Computed values

LuMoCS (P63mc)
functional: DFT (PBE)
K0: 161 GPa

ThSn2 (Cmcm)
functional: r2SCAN meta-GGA
K0: 76 GPa

fluorite-type nickel disilicide
functional: DFT (PBE)
K0: 144 GPa

Zr2Ir6B (Fm-3m)
functional: DFT (PBE)
K0: 272 GPa

BaSn (Cmcm)
functional: r2SCAN meta-GGA
K0: 31 GPa

HfNi4B (hafnium nickel boride) (P6/mmm)
functional: r2SCAN meta-GGA
K0: 220 GPa

Pd3Cu4Be8 (I4/mmm)
functional: r2SCAN meta-GGA
K0: 162 GPa

NdTiGe (neodymium titanium germanide) (P4/nmm)
functional: DFT (PBE)
K0: 73 GPa

strontium hexafluoroplumbate (R-3)
functional: r2SCAN+rVV10
K0: 56 GPa

Co2BeGe2 (Pnma)
functional: r2SCAN meta-GGA
K0: 178 GPa

dysprosium metaborate (P1)
functional: r2SCAN+rVV10
K0: 63 GPa

Eu-Mg-Bi compound EuMg2Bi2 (P-3m1)
functional: r2SCAN meta-GGA
K0: 38 GPa

LuGaAl (P-6m2)
functional: r2SCAN meta-GGA
K0: 86 GPa

Rb2HgSe2 (rubidium mercury selenide) (Ibam)
functional: r2SCAN+rVV10
K0: 22 GPa

Mn-Co-Be compound MnCoBe4 (P63mc)
functional: r2SCAN meta-GGA
K0: 154 GPa

Ti4MoBeTe2 (titanium molybdenum beryllium telluride) (I4/mcm)
functional: r2SCAN meta-GGA
K0: 139 GPa